DFT results

Within HSE, BiVSbO6 (space group C2/c) is found to have a max. abs. magnetic moment per V atom (within atomic spheres) of 0.80 μB.

TlErS2 (space group R-3m) was studied in r2SCAN+rVV10, where its average Bader charge of Tl equals 0.62 e, its average Bader charge of Er equals 1.96 e and its average Bader charge of S equals -1.29 e.

Within r²SCAN, BiMgGa2O6 (space group C2/c) is found to have a net magnetization of 0.00 μB per atom.

Within r²SCAN, WBe22 (space group Fd-3m) (remark: metallic, and in good metals electrons carry most of the heat) is found to have a Pugh's ductility index (B/G) of 0.84, a longitudinal sound velocity of 10.4 km/s, a transverse acoustic velocity of 7.02 km/s, a Debye-averaged speed of sound of 7.66 km/s, a characteristic Debye temperature Θ of 1122 K and an amorphous limit of the lattice thermal conductivity of 3.3 W m⁻¹ K⁻¹.

Within r²SCAN, La2Ni5Zn2 (space group R-3m) is found to have a spectral width of the indefinite-permittivity range of 0.00 eV and an average interband ε₂ between 800 and 2500 nm of 53.

La3Cu2Zn2Si4 (space group Immm) was studied in r²SCAN, where its modulus of elasticity in shear equals 62.9 GPa, its Young's modulus (Y) equals 153 GPa, its ν equals 0.22, its theoretical density equals 5.96 g/cc, its bulk modulus under hydrostatic loading equals 90.4 GPa and its elastic anisotropy (universal index) equals 0.19.

BiSc(PO4)2 (space group P-3m1) was studied in r2SCAN shifted to the HSE06 gap, where its ordinary index no at 589 nm (E ⊥ c) equals 1.89 and its nc(589 nm) equals 1.93.

Within r²SCAN, PdPt3Zn (space group P2_1/m) is found to have an imaginary part of the interband dielectric function at 3 eV of 13 and an imaginary part of the interband dielectric function at 5 eV of 5.9.

RbTlMnBr6 (space group P-31c) was studied in r2SCAN+U+rVV10, where its Curie temp. equals 60 K, its MFA critical temperature Tc equals 83 K, its Weiss constant θ equals 83 K, its magnon energy bandwidth equals 29 meV, its spin-wave exchange stiffness D equals 109 meV Å² and its micromagnetic exchange constant equals 0.42 pJ/m.

Within r²SCAN, Na4NpS5 (space group I4/m) is found to have an E_form of -1.38 eV/atom.

ZrMn2Ga5 (space group I4/mmm) was studied in r²SCAN, where its real part of the dielectric function at 633 nm equals 4.9 and its dielectric loss factor ε″ at 633 nm wavelength equals 29.

Ca2Zn5Si3 (space group P-4m2) was studied in r²SCAN, where its unscreened intraband plasma energy equals 5.05 eV, its lowest bare plasma energy over all polarisations equals 2.30 eV, its lowest bulk plasmon energy equals 13.75 eV, its plasmonic FOM (−Re ε/Im ε) at 633 nm equals 0.04, its αs (opaque sample) equals 37 % and its luminous transmittance of a 10 nm thick film equals 17 %.

Nd3B2N4 (space group Immm) was studied in r²SCAN, where its volume-specific absorption cross-section σ_abs/V of a small sphere in H₂O (400–700 nm) equals 9.6 μm²/μm³ and its volume-specific absorption cross-section σ_abs/V of a small sphere in H₂O (700–1350 nm) equals 12 μm²/μm³.

Within r²SCAN, D024 HfPd3 (space group P63/mmc) is found to have an intraband plasma frequency of 2.94 eV, a root mean square (RMS) electron velocity on the Fermi surface of 5.85 ×10⁵ m/s, a ρ0λ product of 36.7 ×10⁻¹⁶ Ω m², a minimum unscreened plasma frequency of 2.74 eV, an ωp,max of 3.31 eV and a ρλ product along the best axis of 26.7 ×10⁻¹⁶ Ω m².

Zn2WMoO6 (space group P2_1/c) was studied in r2SCAN+U shifted to the HSE06 gap, where its calculated absorption onset energy minus bandgap equals 0.51 eV, its direct-transition absorption onset at α = 10 × 10⁴ cm⁻¹ equals 2.23 eV, its absorption coefficient at 589 nm from direct transitions equals 5.2 per μm and its ideal solar cell efficiency for a 0.5 μm thick absorber with direct absorption only equals 20.5 %.

Within r2SCAN shifted to the HSE06 gap, LiGaSi2O6 (space group C2/c) is found to have a long-wavelength index of refraction of 1.67, an optical dielectric constant of 2.78, an optical constant n at 589 nm of 1.68, an optical birefringence (λ → ∞) of 0.010, a birefringence (λ = 589 nm) of 0.010 and a V-number of 76.

Cd3ZnTe4 (space group I-42m) was studied in r2SCAN+rVV10, where its modulus of elasticity in shear equals 15.8 GPa, its Young's modulus (Y) equals 42.4 GPa, its ν equals 0.34, its theoretical density equals 5.77 g/cc, its bulk modulus under hydrostatic loading equals 44.9 GPa and its elastic anisotropy (universal index) equals 0.88.

Within r2SCAN+U, TlNiAsO4 (space group R-3) is found to have an electron effective mass m* of 1.10 m₀.

Within r²SCAN, CrFe3Ni6 (space group P2_1/m) is found to have a site-projected magnetic moment of Cr of 2.42 μB.

Ru3Si (space group P4/mmm) was studied in r²SCAN, where its real part of the dielectric function at 633 nm equals -10 and its dielectric loss factor ε″ at 633 nm wavelength equals 27.

Within r²SCAN, Ta2CoAs (space group Amm2) is found to have a minimum Co–As interatomic distance of 2.32 angstrom and a minimum Ta–Co interatomic distance of 2.63 angstrom.

Within r²SCAN, PaU2PuAs4 (space group P2/m) is found to have a magnetization of 0.070 T and a Fermi-level spin polarization of 52 %.

CsBiVCl6 (space group P312) was studied in r2SCAN+U+rVV10, where its depth of the opposite-spin VBM below the overall VBM equals 1.92 eV and its energy of the other spin channel's band edge above the conduction band minimum equals 0.04 eV.

Within r2SCAN+rVV10, KNaAuBi (space group P2_1/m) is found to have a calculated band-gap energy of 0.75 eV.